Simulation summary

C12H17IO3 (P2_1) by r2SCAN+rVV10 → calculated least direct gap with spin-orbit coupling 3.65 eV
ReGaSi (P4/nmm) by r²SCAN → calculated least direct gap with spin-orbit coupling 0.60 eV
PtTlLiF6 (P-31c) by r²SCAN → calculated least direct gap with spin-orbit coupling 2.79 eV
CaAl2Sb2O7 (R32) by r²SCAN → calculated least direct gap with spin-orbit coupling 3.89 eV
AcK2RbCl6 (P2_1/c) by r2SCAN+rVV10 → calculated least direct gap with spin-orbit coupling 5.79 eV
ReRbCl4 (Cmcm) by r2SCAN+rVV10 → calculated least direct gap with spin-orbit coupling 1.15 eV
CaAcTcN4 (P21/m) by r²SCAN → calculated least direct gap with spin-orbit coupling 2.01 eV
K3TlI6O18 (P-1) by r²SCAN → calculated least direct gap with spin-orbit coupling 2.87 eV
C12H12BiBr3N2 (P-1) by r2SCAN+rVV10 → calculated least direct gap with spin-orbit coupling 2.96 eV
RbCuHgCl4 (P21/m) by r2SCAN+rVV10 → calculated least direct gap with spin-orbit coupling 1.28 eV
SnHfMg2O6 (R3) by r²SCAN → calculated least direct gap with spin-orbit coupling 4.73 eV
Zr2I5Cl (Amm2) by r2SCAN+rVV10 → calculated least direct gap with spin-orbit coupling 0.41 eV
CdInAlTeSe3 (P1) by r2SCAN+rVV10 → calculated least direct gap with spin-orbit coupling 1.62 eV
K2IBr (R-3m) by r2SCAN+rVV10 → calculated least direct gap with spin-orbit coupling 4.11 eV
AlScSr2Te5 (Cmc2_1) by r2SCAN+rVV10 → calculated least direct gap with spin-orbit coupling 1.11 eV
TlCsSiTeSe2 (C2/m) by r2SCAN+rVV10 → calculated least direct gap with spin-orbit coupling 1.53 eV
AuK3S13 (P2/c) by r2SCAN+rVV10 → calculated least direct gap with spin-orbit coupling 1.00 eV
C19H20INO3 (P1) by r2SCAN+rVV10 → calculated least direct gap with spin-orbit coupling 1.47 eV
CdRbSbF6 (P3) by r²SCAN → calculated least direct gap with spin-orbit coupling 4.52 eV
IBrCl2 (P-1) by r2SCAN+rVV10 → calculated least direct gap with spin-orbit coupling 1.61 eV
Ag2CdGeTe3Se (Cm) by r2SCAN+rVV10 → calculated least direct gap with spin-orbit coupling 0.17 eV
SnHfCa2N4 (P2/m) by r²SCAN → calculated least direct gap with spin-orbit coupling 1.70 eV
KAcS2O8 (P-1) by r²SCAN → calculated least direct gap with spin-orbit coupling 6.79 eV
Ra3NBr3 (C2/m) by r2SCAN+rVV10 → calculated least direct gap with spin-orbit coupling 1.15 eV